Computed values

DFT (r2SCAN) run on BaMgAs2 in P-6m2, No. 187 finished: ΔEf = -0.88 eV atom⁻¹
DFT (r2SCAN) run on NiAs-type SnCu finished: ΔEf = 0.01 eV atom⁻¹
WC run on RbCuO2 in Cmcm, No. 63 finished: ΔEf = -0.98 eV atom⁻¹
DFT (PBEsol) run on Cu2HgSiSTe2Se in Cm, No. 8 finished: ΔEf = -0.19 eV atom⁻¹
N12 run on Sc2O2IBr in C2/m, No. 12 (remark: doubtful: it includes the strain energy of another functional's geometry) finished: ΔEf = -2.57 eV atom⁻¹
hybrid DFT (HSE06) run on Sc3S2 in R-3m, No. 166 finished: ΔEf = -1.65 eV atom⁻¹
rVV10 run on ZrPtS2Se2 in P3m1, No. 156 finished: ΔEf = -0.95 eV atom⁻¹
N12 run on Ga5P4Sb in I-4m2, No. 119 finished: ΔEf = -0.33 eV atom⁻¹
DFT (r2SCAN) run on Ta2GaC in R-3m, No. 166 finished: ΔEf = -0.49 eV atom⁻¹
SOGGA11 run on Fr2YInI6 in Fm-3m, No. 225 finished: ΔEf = -1.25 eV atom⁻¹
r²SCAN+D3(BJ) run on HfZrGe2O8 in I-4m2, No. 119 finished: ΔEf = -2.83 eV atom⁻¹
hybrid DFT (HSE06) run on Al2Ga2N2AsSb in Pmm2 finished: ΔEf = -0.30 eV atom⁻¹